DFT results

We ran r2SCAN+rVV10 on a free-standing (110) slab of monoclinic (P21/c) HfO2 with 8 cation layers (with 3 × (O replaced by 2 F) on each face per 38 Å² cell) (remark: not checked against measurements) and found that its mean bond length of F bound to 3 cations (inside the film) is 2.19 Å and its mean Bader charge of F bound to 3 cations (inside the film) is -0.77 e.